Computed values

Calculations on the reaction O-[C3H9Si]* + Mo(NtBu)2(NMe2)2 → O-Mo(NtBu)2(NMe2)* + [C3H9Si]NMe2 (Mo(NtBu)2(NMe2)2 = bis(tert-butylimido)bis(dimethylamido)molybdenum) at a full inhibitor layer of (dimethylamino)trimethylsilane (bound by SiMe3(NMe2) + H* → SiC3H9* + C2H7N; 2.8 per nm²) on amorphous SiO2 with 4.1 OH/nm² (in-plane cell area 1.45 nm², pressure of the gas 10 Pa) with transition-state theory on optB88-vdW//r2SCAN+rVV10 (remark: not checked against measurements; from a constrained structure, not a true saddle; one patch of a glass that a learned potential made; the slab has a lower form; with estimated vibrations) yield a log10 of the net rate per site in s⁻¹ at 150 °C, for this reaction in the absence of competing ones of -26.8, a log10 of the net rate per site in s⁻¹ at 250 °C, for this reaction in the absence of competing ones of -23.2 and a log10 of the net rate per site in s⁻¹ at 350 °C, for this reaction in the absence of competing ones of -20.8.